{"compound": "trigonal Ti5NbC3N3", "space_group": "P3m1", "system": "-2% uniaxial strain along [1-100]", "method": "DFT-PBE", "DOS near E_F (about ±0.4 eV) [states/eV per atom]": 0.329, "strain energy [meV/atom]": 5.865, "uniaxial stress (+ tensile, − compressive) [GPa]": -9.376}
{"compound": "trigonal NbWAl10", "space_group": "P312", "method": "DFT-PBEsol", "remark": "doubtful", "DOS near E_F (about ±0.4 eV) [states/eV per atom]": 0.306}
{"compound": "trigonal ordered Ta0.5Nb0.5N", "space_group": "P3m1", "system": "+2% uniaxial strain along [11-20]", "method": "DFT-PBEsol", "DOS near E_F (about ±0.4 eV) [states/eV per atom]": 0.198, "strain energy [meV/atom]": 6.870, "uniaxial stress (+ tensile, − compressive) [GPa]": 10.45}
{"compound": "hexagonal ScB2Sb3", "space_group": "P-6m2", "system": "on the lattice of AlB2Sb3", "method": "DFT (LDA)", "DOS near E_F (about ±0.4 eV) [states/eV per atom]": 0.500}
{"compound": "VTaNb2N4", "space_group": "P3m1", "system": "P3m1 order with 9% unlike pairs", "method": "DFT-PBEsol", "DOS near E_F (about ±0.4 eV) [states/eV per atom]": 0.175}
{"compound": "hexagonal ZrWN2", "space_group": "P-6", "system": "-0.5% biaxial strain in the (10-10) plane", "method": "AM05", "DOS near E_F (about ±0.4 eV) [states/eV per atom]": 0.154, "strain energy [meV/atom]": 1.036, "mean in-plane normal stress in the tension-positive convention [GPa]": -2.991}
{"compound": "WTa3O8", "space_group": "Cmmm", "method": "revPBE", "DOS near E_F (about ±0.4 eV) [states/eV per atom]": 0.447}
{"compound": "Ag3In", "space_group": "Cm", "method": "LAK", "DOS near E_F (about ±0.4 eV) [states/eV per atom]": 0.264}
{"compound": "monoclinic Hf5P5O2", "space_group": "C2/m", "method": "DFT (LDA)", "DOS near E_F (about ±0.4 eV) [states/eV per atom]": 0.242}
{"compound": "trigonal HfMo5CN5", "space_group": "P3m1", "system": "-4.5% biaxial strain in the (11-20) plane, other dimensions held", "method": "DFT-r2SCAN", "DOS near E_F (about ±0.4 eV) [states/eV per atom]": 0.355, "strain energy [meV/atom]": 128.2, "mean in-plane normal stress in the tension-positive convention [GPa]": -48.91}
{"compound": "Pd2Ge", "space_group": "Pnma", "method": "DFT-PBEsol", "DOS near E_F (about ±0.4 eV) [states/eV per atom]": 0.215}
{"compound": "orthorhombic In4Ga2As3Sb3", "space_group": "Amm2", "method": "r2SCAN+D3(BJ)", "DOS near E_F (about ±0.4 eV) [states/eV per atom]": 0.272}